[r2SCAN+rVV10] methylated amorphous SiO2 (a model of SiOCH), with 2.8 Si-CH3 and 1.4 OH per nm², triisobutylaluminium adsorbed, 1.45 nm² cell (remark: crowded by its periodic images; one patch of a glass that a learned potential made; the slab may have a lower form): d_min(Al_molecule–O_surface) = 2.02 Å, Q_Bader(adsorbate) = 0.04 e
[r²SCAN] β-silicon nitride, O on the N site, at the N site with 3 Si neighbors (average distance 1.73 Å), spin moment 1 μB in the 0 charge state and 0 μB in the -1 charge state (remark: one charge is never the lowest (negative U); such values missed their lab check): emission FWHM at 0 K for hole capture in charge state -1 = 0.63 eV
[PBEsol ΔSCF on r2SCAN+rVV10 geometries] amorphous InGaZnO4 with 6.9 OH per nm², surface O atom (bonded to H, Zn and Ga; donating an H bond to O; 0.5 Å below the adsorbate-free surface's top heavy atom) beside reacted MeOH (split into CH3O (on Ga) and H (on O)), coverage 0.86 per nm² (remark: its lab check passed, but had no case like this; one small patch, and a learned potential made the glass; the surface is metastable, as it has a lower form; other products may be lower): O 1s core-electron binding energy (CEBE) from the adsorbate-free substrate's vacuum level on a scale anchored to one measured line = 536.21 eV, binding energy offset of the oxygen 1s photoemission peak from the substrate's own peak = 1.57 eV
[r2SCAN+rVV10//rev-vdW-DF2] opening of the surface-bound cyclo[CH₂CHCHCHCHCH] ring into an adsorbed CH₂CHCHCHCHCH chain on the (111) face of copper (remark: not checked against measurements): reaction energy for separately adsorbed reactants and products = 0.64 eV
[r²SCAN] silicon (Si), substitutional C dopant complexed with a substitutional N dopant, charge 0, C3v symmetry, local vibrational mode: the 2nd highest of 2, 2-fold degenerate: harmonic frequency = 674 cm⁻¹, harmonic vibrational frequency (64-site supercell, single k-point) = 668 cm⁻¹, ν̃_harm (¹⁴N → ¹⁵N at the defect's N) = 656 cm⁻¹
[r2SCAN with HSE06 band edges] monoclinic zirconia, interstitial Mo atom, best-case growth conditions for incorporation, μ_Mo = 0 eV with the elemental standard state as zero (remark: a lower state may be missing; an unsure finite-size correction; not checked against measurements): formation energy E_f of the defect with charge +6 for a Fermi level at the top of the valence band = -9.28 eV, formation energy E_f of the defect with charge +5 for a Fermi level at the top of the valence band = -8.56 eV, formation energy E_f of the defect with charge +4 for a Fermi level at the top of the valence band = -6.91 eV, formation energy E_f of the defect with charge +3 for a Fermi level at the top of the valence band = -4.89 eV, defect formation energy E^f for a mid-gap Fermi level = 2.92 eV
[optB88-vdW//r2SCAN+rVV10] Ru(0001) (clean surface), HfCl4 adsorbed on a full inhibitor layer of isopropanol (bound by iPrOH → C3H7O* + ½ H2; 3.8 per nm²), 1.57 nm² supercell (remark: not checked against measurements; it binds more strongly between the inhibitors): energy change on adsorption of the intact molecule (negative if bound) = -0.52 eV
[TASK] C vacancy near the interface of SiO2 on 4H-SiC(11-20), interface 1, 3.8 Å deep in SiC (4H polytype), site with Si coordination number 4 (remark: one site in one model; a metastable level in HSE06; the same calculation in HSE06 missed its lab check): 0/-1 trap level above the valence band edge of 4H-SiC = 2.60 eV, -1/-2 trap level above the valence band edge of 4H-SiC = 2.42 eV
[HSE06 on r2SCAN+rVV10 geometries] wurtzite GaN with Y on 16.7% of the cation sites, (0001) film at +1% biaxial strain, one quasi-random Ga40Y8N48 cell, uniform polarization reversal through the layered hexagonal structure (remark: not checked against measurements): polarization reversal barrier = 404.8 meV per formula unit
[HSE06 on r2SCAN+rVV10 geometries] charge-compensated Be-doped tetragonal HfO₂ (P42/nmc) with Be on 9.38% of cation sites and vacancies on 4.69% of O sites, zero stress, one Hf₂₉Be₃O₆₁ special quasirandom structure (SQS) (remark: not checked against measurements; the tetragonal cell is distorted, and is tetragonal only on average): calculated band gap (counting any defect levels) = 5.94 eV
[harmonic transition-state theory on rev-vdW-DF2] bond-scission step CH₃C(O)₂CHC(CH₃)O(a) → acac(a) + O(a) on the Mo(110) slab, acac: acetylacetonate (remark: this method missed its lab check on barriers): log10(k_1/s⁻¹), forward step, T = 200 °C = 12.7, log10(k_1/s⁻¹), forward step, T = 300 °C = 12.8, log10(k_1/s⁻¹), forward step, T = 400 °C = 12.8, log10 of the reverse rate constant in s⁻¹ at 300 °C, per site at unit coverages = 0.3
[r2SCAN+rVV10] hexagonal molybdenum disulfide (MoS₂) (P6₃/mmc), 2H, tensile loading ∥ [21̄1̄0], uniaxial stress state (remark: the structure may change to another form before the highest stress): ΔV/V_0 at 15.3% tensile strain = 6.0 %, ΔV/V_0 at 15.6% tensile strain = 4.9 %, ΔV/V_0 at 15.9% tensile strain = 4.4 %, ΔV/V_0 at 16.2% tensile strain = 4.8 %, ΔV/V_0 at 16.9% tensile strain = 5.1 %, ΔV/V_0 at 17.5% tensile strain = 4.6 %
[PBE0-D3(BJ)] gaseous Rh(MeCp)(chd), chd: 1,3-cyclohexadiene: minimum Rh–C distance between the central atom and the ligands = 2.088 Å, max. Rh-C bond length in the coordination sphere of the central Rh = 2.264 Å, IAO partial charge of the central Rh atom = 0.69 e, Bader atomic charge at the Rh centre = 0.47 e
[PBEsol] Ta_6 cluster on a 1T-HfS₂ monolayer, adsorption only, no surface reaction (remark: the same calculation in r2SCAN+rVV10 missed its lab check; rests on an intact structure that is metastable against reacting with the surface): energy of the heaped or upright form less the flat-lying form = -1.65 eV
[optB88-vdW on rev-vdW-DF2 geometries] bare W(110), ordered monolayer of the thiol C6H6S (R-SH → RS* + ½ H2, R = phenyl), 4.72 molecules per nm², 2 per cell (remark: this kind of calculation missed its lab check; such changes were mostly too negative; noisy by about 0.05 eV): work function difference (coated minus uncoated) = -1.97 eV
[r²SCAN] F at the Σ3 (112)[1-10] symmetric tilt grain boundary in fcc Ir, substituting for Ir 3.7 Å from the boundary plane, one solute atom per 0.72 nm² (remark: this method missed its lab check): ΔE_seg (bulk Ir substitutional reference, negative = exothermic segregation) = -0.38 eV
[r2SCAN-D4//ωB97X-D3(BJ)] gas-phase dissociative electron attachment e⁻ + SnCl4(NHMe2) → SnCl3(NHMe2)⁻ + Cl (remark: not checked against measurements): thermodynamic threshold (T = 0 K) = 0.04 eV
[r2SCAN+rVV10] hydroxylated (1̄11) face of monoclinic-phase HfO₂ bearing 2.3 terminal and 2.3 bridging OH groups per square nanometer, O atom (in CH3O; bonded to C, and to Hf of the surface; accepting 2 H bonds from O) of reacted SiMe3(OMe) (split into C3H9Si (on O) and CH3O (on Hf)), surface coverage 0.76 nm⁻² (remark: other products may be lower): O-C bond distance = 1.41 Å, length of the O-Hf bond to the substrate = 2.06 Å, shortest H-bond length H···A (accepted from O) = 1.82 Å, vertical position with respect to the top non-H surface atom prior to adsorption = 0.1 Å
[rev-vdW-DF2 on r2SCAN+rVV10 geometries] one Mo atom on free-standing monolayer 1H-WSe2 with two Se vacancies, one in each face and as close as they can be (remark: not checked against measurements; assumes that the spin changes freely; leaving the opening costs more): through-sheet diffusion barrier from where the atom lands = 2.06 eV
[r2SCAN on r2SCAN+rVV10 geometries] amorphous hydrogenated silicon carbide (a-SiC:H) containing 42 at.% hydrogen (Si₄₀C₄₄H₆₀ model), reaction Si-Si + NH3 → Si-NH2 + H-Si of one molecule with one Si-Si bond, at the bond with the most stable TS found (remark: barely checked against measurements; the glass is a bond-switching model; probably about 0.2 eV too low, to judge by coupled cluster on molecules): activation energy E_a from the lowest-energy pre-reaction state at the bond = 1.47 eV
[transition-state theory on PBE0-D3(BJ)] gas-phase reaction SnH3(NH2) → SnH2 + NH3 (remark: not checked against measurements): common logarithm of the unimolecular rate coefficient in the high-pressure limit (s⁻¹), 200 °C = -8.3, common logarithm of the unimolecular rate coefficient in the high-pressure limit (s⁻¹), 300 °C = -4.5, common logarithm of the unimolecular rate coefficient in the high-pressure limit (s⁻¹), 400 °C = -1.8
[transition-state theory with Eckart tunneling on PBE0-D3(BJ)//ωB97X-D3(BJ)] vapor-phase conversion of MoF₆ and SiH₂I₂ into MoF₅I and SiH₂FI by exchange of ligands (remark: not checked against measurements): log10 rate constant (cm3 molecule-1 s-1, 100 °C, high-P limit) = -28.5, log10 rate constant (cm3 molecule-1 s-1, 200 °C, high-P limit) = -25.6, log10 rate constant (cm3 molecule-1 s-1, 300 °C, high-P limit) = -23.7, log10 rate constant (cm3 molecule-1 s-1, 400 °C, high-P limit) = -22.4
[rev-vdW-DF2] adsorbed OH on the clean (001) surface of C54-TiSi₂, intact molecule, surface coverage 0.64 nm^-2 (remark: the thin slab distorts; the surface is metastable, as it has a lower form): min. d(O–Ti), adsorbate O to surface Ti = 1.82 Å
[PBEsol] Ru_6 cluster on the bare TiN(111) surface with Ti as the outermost layer, lowest total energy among the structures sampled, no cluster-surface reaction (remark: the same calculation in r2SCAN+rVV10 missed its lab check; includes a change of the slab's own moment; a much lower form may have been missed; a larger cell may hold a lower, longer shape; the program warned about an electronic state; the slab's magnetism may be an artefact): island binding energy per atom with respect to well-separated adatoms (> 0 if bound) = 0.01 eV, energy cost of splitting off one atom as an isolated adatom = 0.23 eV